Calculated properties

gaseous TaCl4(hfac)⁺, doublet, cation of: tetrachloro(hexafluoroacetylacetonato)tantalum
functional: ωB97X-D3(BJ)
Hirshfeld charge on the Ta atom: 0.62 e
least positive Hirshfeld charge on one Cl atom: -0.10 e
most positive Hirshfeld charge on one Cl atom: 0.01 e
Hirshfeld charge on the hexafluoroacetylacetonato ligand: 0.55 e
Hirshfeld spin population on the Ta atom: 0.00
lowest Hirshfeld spin population on one Cl atom: 0.00